DFT results

With DFT-HSE06, we obtain for Hf₃GaN₂ [P6₃/mmc] a D(E) averaged from about 0.4 eV below to about 0.4 eV above E_F of 0.302 states/eV per atom, a modulus of rigidity (Hill average) of 137.3 GPa, a polycrystalline Young's modulus (Hill) of 334.1 GPa, a c11 of 391.3 GPa, a c12 of 97.20 GPa and a c13 of 119.2 GPa.
With BLYP, we obtain for a neutral Bi vacancy (5-fold site) in a sheet of Bi2Te3 (30-atom cell) a net magnetic moment of the simulation cell (spin only) of 1 μ_B and a maximum local spin moment of 0.450 μ_B.
Calculations on the neutral palladium self-interstitial (Pdᵢ) in Ba₂SrPd₉ [C2/m] (36-atom cell, from the pure elements) with r2SCAN+SOC (remark: doubtful: it includes the strain energy of another functional's geometry) yield an E_f of 1.80 eV.
With PET-OMat-S (machine-learned potential), we obtain for a neutral tin-on-selenium antisite (Sn(Se)) (site 2 of 5) in Pb₃Sn₃SSe₅ [P3m1] (36-atom cell, from the pure elements) an E_f of 2.18 eV.
With HISS, we obtain for a (10-10) film of Ba2TiMnSe6 (about 12 Å thick, with Te for the outermost Se) a maximum local spin moment of 3.843 μ_B.
Calculations on a neutral vacant phosphorus site (Va(P)) (next to 4 Sc, 4 Ti and 1 Zr) in ScZrTi₂P₂ [I4mm] (30-atom cell) with DFT-r2SCAN yield an average outward displacement of the defect's nearest neighbors of 0.032 angstrom and a maximum atomic displacement in the host lattice of 0.052 angstrom.
With PBEsol+D3(BJ), we obtain for the (010) surface of Bi3PS3 [P21/m] (8.1 Å film) an electron affinity of 4.33 eV.
Calculations on BaPdO₃ [C2/m] with DFT-PBEsol yield a low-frequency dielectric constant of 18.3.
With DFT-HSE06, we obtain for rhodium substituting for magnesium (Rh(Mg)) in MgSiO₃ ilmenite (1 in 14) (remark: doubtful: it includes the strain energy of another functional's geometry) a ΔE_sub of 5.92 eV.
Calculations on lithium substituting for gallium (Li(Ga)) in B2 CoGa [Pm3̄m] (1 in 16) with DFT-r2SCAN yield a unit-cell parameter a of 2.838 angstrom, an average nearest-neighbor distance at the 8-coordinate dopant site of 2.494 angstrom and a volume change per atom of -0.594 %.
Calculations on Rh₅Sn [C2/m] with DFT-r2SCAN yield a V/N of 14.7 Å³/atom.
Calculations on A-site-ordered perovskite YMn₃Al₄O₁₂ with DFT-PBEsol (remark: not the ground state) yield a maximum local spin moment of 3.341 μ_B, a Poisson's ratio from the Hill-averaged bulk and shear moduli of 0.246, an isotropic aggregate V_P of 9.009 km/s, a transverse sound velocity v_t of the polycrystalline aggregate of 5.226 km/s and a Θ_D (elastic) of 824.8 K.
Calculations on the (101̄0) facet of TaWN [P31m] (4.5 Å film) with MACE-MPA-0 (machine-learned potential) yield a specific surface energy of 2.25 J/m².
Calculations on BaZn3Ga4 [P4/mmm] with DFT-PBEsol (remark: doubtful) yield a D(E) averaged from about 0.4 eV below to about 0.4 eV above E_F of 0.381 states/eV per atom.
Calculations on a neutral vacant oxygen site (Va(O)) (4-fold site) in BaSrAl₄O₈ [P3̄1m] (42-atom cell) with DFT-PBEsol yield a computed largest E_g near the Fermi energy of 3.017 eV and a computed gap between the highest occupied and lowest unoccupied levels of 3.017 eV.
Calculations on indium substituting for tin (In(Sn)) in Ti₂Sn [Cmcm] (1 in 12) with DFT-HSE06 (remark: doubtful: it relaxed to a cell whose proportions differ from the given one's by over 8%) yield a D(E) averaged from about 0.4 eV below to about 0.4 eV above E_F of 0.701 states/eV per atom.